Computed values

crystal, symmetry, case, theory, remark, result
amorphous In-Ga-Zn oxide (In:Ga:Zn = 4:1:1), -, "O atom (bonded to 3 In; 2.69 Å from the defect) at an O vacancy holding one H (charge +1; as H on metal; the missing O was bonded to 2 In and 1 Ga; nearest metals In at 2.0 Å, In at 2.2 Å, Ga at 2.9 Å, In at 3.3 Å and In at 3.9 Å)", HSE06 on r²SCAN geometries, such values missed their lab check; a learned potential made the glass; includes a lasting rearrangement of the glass, C_Q(¹⁷O) 3.69 MHz
Σ59 (553)[1-10] symmetric tilt grain boundary in rock-salt TaC, -, -, r2SCAN, -, site-to-nucleus distance of the largest interstitial site 2.14 angstrom
"layer-ordered wurtzite GaN with Sc on 33.3% of cation sites, filling one basal plane after the next adjacent one", -, "single-domain configuration, supercell of Ga32Sc16N48, σ_ij = 0 for all components", r²SCAN+rVV10, this method missed its lab check, "piezoelectric charge constant d33 5.3 pm/V; piezoelectric charge constant d31 -2.4 pm/V; piezoelectric charge constant d15 -6.4 pm/V; substrate-clamped piezoelectric response d33,f along c 3.42 pm/V"
the gas-phase silylation WF6 + SiH2Cl2 → W(SiHCl2)F5 + HF, -, -, ωB97X-D3(BJ), -, molar reaction entropy Δ_rS at T = 298 K and p = 1 bar -0.2 J/(mol K); ZPE contribution to the enthalpy of reaction -1.6 kJ mol⁻¹
hydroxylated α-cristobalite SiO2(101) surface with a single-silanol density of 4.9 OH/nm², -, "etch step (*O)3SiF + H2O(g) → (*O)2SiF(OH) + *OH (H2O breaking the Si-O back bond), surface area of 1.63 nm² per cell", r²SCAN+rVV10, -, "r(Si–O) for the newly formed bond, product 1.64 angstrom; r(O–H) for the newly formed bond, product 0.96 angstrom"
"surface reaction Al(CH3)F2_ads → AlF2_ads + CH3_ads on RuAl(100), Al termination", -, -, r²SCAN+rVV10//rev-vdW-DF2, the same calculation in rev-vdW-DF2 missed its lab check, "E_TS − E_IS, with the adsorbed reactant as initial state 1.79 eV; transition-state energy relative to the gas-phase reactant -0.94 eV"
"dissociative (e,2e) reaction of gas-phase SnH3I leading to neutral SnH3 and the I⁺ ion", -, -, ωB97M-V//ωB97X-D3(BJ), not checked against measurements, thermochemical threshold at 0 K 13.01 eV
SiOF2⁻ formation by electron attachment to gas-phase SiF3O with loss of a neutral fluorine atom, -, -, r²SCAN-D4//ωB97X-D3(BJ), not checked against measurements, thermochemical threshold at 0 K 2.62 eV
W, Im-3m, Ir on W's site, RPBE, the same calculation in PBEsol missed its lab check, "principal value of the isotropic elastic dipole tensor, P (positive = expansive) -2.2 eV"
amorphous In-Ga-Zn oxide (In:Ga:Zn = 2:1:1), -, "O atom (bonded to 2 Ga and 1 Zn at 1.86 to 1.95 Å), defect-free, quenched sample 4", r2SCAN, such values missed their lab check; a learned potential made the glass, C_Q(¹⁷O) 4.51 MHz; EFG asymmetry parameter η 0.31
clean copper (111) surface, -, "reaction [C4H10O3P]* + HfCp(NMe2)3 → NMe2* + [C4H10O3P]Hf(C5H5)(NMe2)2* (HfCp(NMe2)3 = (cyclopentadienyl)tris(dimethylamido)hafnium) at a full inhibitor layer of butylphosphonic acid (bound by BuPO3H2 → PC4H10O3* + ½ H2; 5.4 per nm²), 10 Pa gas pressure, 1.48 nm² cell", transition-state theory on optB88-vdW//r²SCAN+rVV10, "not checked against measurements; a higher saddle may lie on the way; a product has no bond to the surface, and might desorb; a surface atom is drawn up, over an unknown barrier; an inhibitor lifts off the surface, over an unknown barrier; from a constrained structure, not a true saddle; the true top may be higher; with estimated vibrations", common logarithm of the rate coefficient for the reverse process (per second) at 250 °C 11.4
elemental silicon (Si), -, "point defect Ir_i, total magnetic moment 1 μB for q = 0 and 0 μB for q = -1", r2SCAN, such values missed their lab check, "PL FWHM (0 K, electron capture, initial charge 0) 0.09 eV"
cation-codoped polar orthorhombic ZrO2 containing Lu (3.12% of cation sites) and Nb (3.12% of cation sites), -, "unstressed, a single quasi-random Zr30LuNbO64 supercell, uniform P reversal in which polar and spacer layers trade places", r²SCAN+rVV10, this method missed its lab check; another path to the same state is lower; real films switch at far lower fields, "intrinsic coercive field from max. dE/dP along the path, forward switching 15.6 MV/cm; homogeneous-switching coercive field from the path's steepest slope, backward 15.8 MV/cm"
the gas-phase ion-pair formation e⁻ + YCl3(SMe2) → YCl3⁻ + Me2S⁺ + e⁻, -, -, B2GP-PLYP-D3(BJ)//ωB97X-D3(BJ), not checked against measurements, thermochemical threshold at 0 K 8.39 eV
Dy-doped wurtzite GaN with Dy on 16.7% of cation sites, -, "zero external stress, single Ga40Dy8N48 SQS cell, concerted ferroelectric switching via layered hexagonal geometry", LDA, the same calculation in r2SCAN+rVV10 missed its lab check; real films switch at far lower fields, "intrinsic coercive field from max. dE/dP along the path, forward switching 30.8 MV/cm; homogeneous-switching coercive field from the path's steepest slope, backward 30.7 MV/cm"
NbCl5 adsorbed on the bare (0001) facet of Ru, -, "molecular adsorption, coverage 0.99 nm⁻²", rev-vdW-DF2, -, shortest bond length between an Nb atom of the adsorbate and an Ru atom of the surface 2.48 angstrom
amorphous SiOCN with 11% H (modelled as Si40O40N18C10H14), -, "reaction Si-O + NH3 → Si-NH2 + H-O of one molecule with one Si-O bond, at one 1.63 Å bond picked as typical, with the attacked Si bonded to 1 O, 2 N and 1 C, and the leaving O to 2 Si at an angle of 114° to the bond", rev-vdW-DF2 on r²SCAN+rVV10 geometries, "barely checked against measurements; the glass is a bond-switching model; probably about 0.2 eV too low, to judge by coupled cluster on molecules", saddle-point energy (isolated molecule + pristine glass taken as zero) 2.06 eV; activation energy relative to the molecule's lowest-energy state next to the bond 2.77 eV
Mo(N(CH3)2)4 adsorbed on Mo(110) precovered with 3.4 C2H5 per nm², -, in-plane cell area 1.75 nm², RPBE//rev-vdW-DF2, the same calculation in rev-vdW-DF2 missed its lab check on clean surfaces, "surface binding energy of the adsorbate, E_b (negative if bound) 1.55 eV"
"single Ni atom on Se-deficient freestanding monolayer 1T-HfSe2, one Se atom removed from the top surface", -, -, rev-vdW-DF2 on r²SCAN+rVV10 geometries, not checked against measurements, "activation energy for passing through the sheet from above, starting from the landing site 1.20 eV; ΔE‡ for upward passage through the sheet, relative to the landing site on the lower face 1.15 eV"
the gas-phase dissociation CoCl2(C2H4) → CoCl2 + C2H4, -, -, B2GP-PLYP-D3(BJ)//ωB97X-D3(BJ), not checked against measurements, "bond strength (BDE, 0 K) 0.53 eV"
gas-phase oxidative addition MoHCp(CO)2 + NH3 → MoH2(NH2)Cp(CO)2, -, -, ωB97X-D3(BJ), "a species has a lower, rearranged form", d(N–H) of the broken bond in the product 2.39 angstrom; Mayer bond order (MBO) of the cleaved N–H bond in the product 0.02; Mo-N distance in the product (new bond) 2.10 angstrom; product Mayer bond order for the newly created Mo–N bond 0.99; Mo-H distance in the product (new bond) 1.68 angstrom; product Mayer bond order for the newly created Mo–H bond 0.85
gas-phase ion-pair formation e⁻ + AlEtCl2 → AlCl2⁻ + C2H5⁺ + e⁻, -, -, CCSD(T)//ωB97X-D3(BJ), not checked against measurements, thermochemical threshold at 0 K 9.10 eV
gas-phase reaction Cd(NEtMe)2 → Cd(NHMe)(NEtMe) + C2H4, -, -, PBE0-D3(BJ), not checked against measurements, enthalpy of reaction at 298 K 96.4 kJ mol⁻¹; ΔS of reaction at T = 298 K and p = 1 bar 166 J/(mol K)
rutile magnesium difluoride, "P4_2/mnm, No. 136", point defect Ta_Mg, DD-RSH-CAM, -, "r_min(Ta–F), charge state q = 0 2.16 angstrom; off-center distance of the Ta dopant, charge state 0 0.01 angstrom; r_min(Ta–F), charge state q = -1 2.07 angstrom; off-center distance of the Ta dopant, charge state -1 0.21 angstrom"
all-amorphous HfO2-on-In3GaZn2O8 stack, -, In atom (bonded to 5 O at 2.06 to 2.16 Å; 2.6 Å from the defect's centre; 3.2 Å into the amorphous In3GaZn2O8 from the interface) at N on O's site with added H (charge +2; 1.6 Å into the amorphous In3GaZn2O8 from the interface) in a stack, PBEsol ΔSCF on HSE06 geometries, atoms' shifts narrowly missed their lab check; one small model of the interface; includes a wider rearrangement of the stack; a lower structure may be missing, "ΔE_B(In 3d) referenced to the average line position inside the a-In3GaZn2O8 layer without the defect 0.28 eV; In 3d ΔBE (initial-state part, ref. mean BE inside a-In3GaZn2O8 without the defect) 0.30 eV; In 3d CLS, screening part (ref. mean line inside defect-free a-In3GaZn2O8) -0.02 eV"
polar orthorhombic (Pca21) ZrO2 with Sr on 3.12% of the cation sites and compensating vacancies on 1.56% of the O sites, -, "clamped to the polar phase's (001) plane at +2% biaxial strain, in its own lowest orientation, one quasi-random Zr31SrO63 cell", PBEsol, not checked against measurements, relative energy with respect to the ferroelectric Pca2_1 film -13.4 meV per formula unit
dizirconium silicide (Zr2Si), "I4/mcm, No. 140", Zr excess of 0.2 at.%, PBEsol + dilute-defect thermodynamics, the same calculation in r2SCAN missed its lab check on diffusion in compounds, "effective diffusion activation energy, Si vacancy mechanism, c direction, 300 °C, including vacancy formation and migration 2.03 eV; effective diffusion activation energy, Zr vacancy mechanism, c direction, 300 °C, including vacancy formation and migration 6.53 eV; Q_eff ∥ c (300 °C, Zr antisite-vacancy pair, formation + migration) 2.09 eV; Q_2V,eff (∥ c, 300 °C), E_f,2V + E_m,2V 5.55 eV; effective activation energy of Si interstitial diffusion along the c axis at 300 °C (formation + migration) 6.36 eV; effective activation energy of Zr interstitial diffusion along the c axis at 300 °C (formation + migration) 5.39 eV"
the gas-phase dissociation ZrCl2Br⁺ → ZrCl2 + Br⁺, -, -, ωB97M-V//ωB97X-D3(BJ), not checked against measurements, fragmentation energy at 0 K 8.39 eV
Lu-doped wurtzite GaN with Lu on 16.7% of cation sites, -, "fully relaxed Ga40Lu8N48 supercell, one special quasi-random structure", LDA, the same calculation in r2SCAN+rVV10 missed its lab check, ε∞ (E ⊥ c) 5.99; optical dielectric constant along the c-axis 6.14
iridium (Ir), "Fm-3m, No. 225", "freestanding 0.77-nm-thick (100)-oriented thin film, 4 atomic layers thick, top surface covered by an ordered nitrogen overlayer at 6.7 atoms nm⁻², T = 300 K, current ∥ [011]", PBEsol on rescaled r²SCAN geometries, not checked against measurements, "ballistic electrical conductance per unit transverse length 11.5 G₀/nm; ballistic Landauer conductance per cross-sectional area G/A 1.16 ×10¹⁵ S/m²; (G_bal/A)/(G_bal/A)_bulk 0.568; bulk-normalized conductivity (CRTA, same τ as bulk) 0.392; ballistic conductance relative to the clean film along the same crystal direction 0.517"
"a-InGaZnO4 (low density, 4.75 g/cc)", -, "Ga atom (neighbours O at 1.84, 1.85 and 1.86 Å; H at 1.59 Å; nearest metal Zn at 2.88 Å; 1.59 Å from the defect) at an O vacancy holding one H (charge -1; as H on metal; the missing O was bonded to 1 In and 2 Ga; nearest metals Ga at 1.6 Å, Ga at 1.8 Å, In at 2.3 Å, Zn at 3.2 Å and Zn at 3.2 Å)", LAK on r²SCAN geometries, "such values missed their lab check; a learned potential made the glass; metals trap two of the electrons, and in HSE06 such forms are almost never as stable as charge +1", ⁷¹Ga C_Q 12.8 MHz; EFG asymmetry parameter η 0.25
gaseous Ir(CO)(PH3)⁻, -, "singlet, anion of: carbonyl(phosphine)iridium", ωB97X-D3(BJ), -, zero-point energy correction 0.948 eV; lowest harmonic vibrational frequency 78 cm⁻¹; highest ν_harm 2375 cm⁻¹